Simulation summary

- Ti4GePN2 [P-6m2, No. 187]: PBEsol resistivity at 300 K 20 μΩ cm
- NbRuCu2 [P4/mmm]: r2SCAN (remark: doubtful) resistivity at 300 K 25 μΩ cm
- Ta3W5 [Im-3m]: PBEsol resistivity at 300 K 4 μΩ cm
- ZrAu [P4/nmm, No. 129]: PBEsol resistivity at 300 K 14 μΩ cm
- HfNb2Mo3 [Amm2, No. 38]: PBEsol resistivity at 300 K 13 μΩ cm
- Nb [Fd-3m]: r2SCAN resistivity at 300 K 40 μΩ cm [expt.: Nb (bcc, Im-3m): resistivity 15.2 μΩ cm (293 K)]
- ReGe [P2_13, No. 198], on the lattice of ReSi: r2SCAN resistivity at 300 K 59 μΩ cm
- D022 TiAl3: r2SCAN resistivity at 300 K 10 μΩ cm [expt.: TiAl3 (I4/mmm): resistivity 20 μΩ cm (film, approximate value)]